[LDA] delafossite silver gallate (space group No. 166), bromine atom occupying an oxygen lattice site, 1 in 14 (remark: doubtful: it includes the strain energy of another functional's geometry): energy of substitution = 4.37 eV
[WC] AgSn4 (space group Ccce) (remark: doubtful: it includes the strain energy of another functional's geometry): enthalpy of formation = -0.01 eV atom⁻¹
[HSE] monoclinic Ba2CN2Br2(010) (space group No. 12), 9.2 Å film: conduction band minimum below the vacuum level = 1.39 eV
[HSE] tetragonal germanium(IV) oxide, rhodium atom occupying a germanium lattice site, 1 in 16: energy of substitution = 2.96 eV
[HSE] Pt3Ni, film with its surfaces parallel to the (100) planes, about 8 Å thick: calculated band gap = 0.00 eV
[HISS+SOC] orthorhombic BaSrMgAs2(100) (space group No. 36), 9.0 Å film: conduction band minimum below the vacuum level = 2.58 eV
[GGA-PBEsol] triclinic Ti3NbMo2Al4 (space group No. 1): V/N = 15.7 Å^3/atom
[GGA-PBEsol] trigonal Ag3Cu2Al3 (space group No. 156), neutral copper vacancy (next to 3 Al and 9 Cu), 32-atom cell: density of states within about 0.4 eV of the Fermi energy = 0.304 states/eV per atom
[HSE] hexagonal Y5Sb3 (space group No. 193), neutral yttrium vacancy (15-fold site), 32-atom cell, Sb-rich (remark: doubtful: it includes the strain energy of another functional's geometry): ΔE_f = 0.52 eV
[r²SCAN] monoclinic zinc molybdenum oxide (space group No. 13), manganese atom occupying a molybdenum lattice site, 1 in 4: total spin moment per cell = 1 μ_B, maximum site-projected spin moment = 1.148 μ_B
[LDA] tetragonal SrTe3(100) (space group No. 113), 3.9 Å film: calculated direct gap E_g,dir = 0.992 eV
[HSE] hexagonal TiPdGe (space group No. 189), silver atom occupying a germanium lattice site (next to 6 Pd and 3 Ti), 1 in 9: energy of substitution = 2.42 eV
[N12-SX] cubic MgScGa (space group No. 216) (remark: doubtful: the gap is so narrow that the bands may be crossed or inverted): calculated band gap = 0.02 eV
[r²SCAN] tetragonal VNi6Si (space group No. 123), platinum atom occupying a nickel lattice site (next to 8 Ni and 4 Si), 8.33% Pt: a-axis lattice constant = 3.535 Å, cell parameter along the c axis = 7.066 Å, ⟨d⟩ from the doped site to its 12 NNs = 2.533 Å, ΔV/V (per-atom volumes) = 3.750 %
[MACE-MPA-0 (machine-learned potential)] tetragonal CaYSe2 (space group No. 123): C44 = 28.54 GPa, polycrystalline Poisson's ratio ν (Hill average) = 0.240
[HSE] tetragonal RuRh2Pt (space group No. 139): density of states within about 0.2 eV of the Fermi energy = 0.853 states/eV per atom, mean Fermi speed = 5.888 10⁵ m/s
[PBEsol+DMFT] rhombohedral ZnCr2SnO6 (space group No. 146): largest screened d-shell local moment in the paramagnetic phase = 2.933 μ_B, largest instantaneous d-shell magnetic moment = 3.065 μ_B
[HSE] hexagonal Ta3AlC2 (space group No. 194), germanium atom occupying a carbon lattice site, 1 in 16: density of states within about 0.4 eV of the Fermi energy = 0.153 states/eV per atom
[optB88-vdW] tetragonal Au2In3Sb (space group No. 115): density of states within about 0.4 eV of the Fermi energy = 0.374 states/eV per atom
[r2SCAN+rVV10] cubic Ag3Sn (space group No. 221), cadmium atom occupying a silver lattice site, 1 in 24: energy of substitution = -0.01 eV
[HSE] cubic Ta3W5 (space group No. 229): calculated band gap = 0.00 eV
[SevenNet-l3i5 (machine-learned potential)] tetragonal AgPd5Cd2 (space group No. 139): compression modulus = 128 GPa
[r2SCAN+D4] MgCd2Hg2S5 (space group I-4m2): V/N = 24.8 Å^3/atom
[r²SCAN] MnPtF6 (space group R-3) (remark: not the ground state): net magnetization = 0.62 Bohr magnetons per atom
[GGA-PBEsol] orthorhombic IrGe4(001) (space group No. 68), 8.5 Å film: surface energy σ = 1.30 J m-2
[HSE] orthorhombic palladium(IV) fluoride(100) (space group No. 43), 13.8 Å film (remark: doubtful: the k-points may have missed a band edge, or a crossing of bands): ionization potential = 10.20 eV
[HISS] tetragonal Au8Ge (space group No. 139), neutral germanium-on-gold antisite (next to 11 Au and 1 Ge), 27-atom cell: density of states within about 0.4 eV of the Fermi energy = 0.264 states/eV per atom
[PBEsol+DMFT] ScVSb, film with its surfaces parallel to the (001) planes, about 13 Å thick (on the ordered crystal's own axes), with Hf for the outermost Sc: largest screened d-shell local moment in the paramagnetic phase = 0.822 μ_B, largest instantaneous d-shell magnetic moment = 2.152 μ_B, quasiparticle mass enhancement = 1.480
[r2SCAN+rVV10] ST12 elemental silicon: median energy of optical excitations = 3.269 eV
[r²SCAN] InAl3P2Sb2 (space group R3m), Sn substituting for Sb (next to 4 Al), 1 in 8 (remark: doubtful: the moment doesn't fit the electron count, so bands are partly filled on this k-mesh): total spin moment per cell = 0.556 μ_B, maximum site-projected spin moment = 0.096 μ_B
[r²SCAN] TiTaNbMo6 (space group Fmm2), (100) surface, 9.1 Å film: work function = 4.62 eV
[LDA] rhombohedral Pd3CuSe6 (space group No. 146), nickel atom occupying a palladium lattice site (site 1 of 3), 1 in 12 (remark: doubtful: it includes the strain energy of another functional's geometry): energy of substitution = 0.10 eV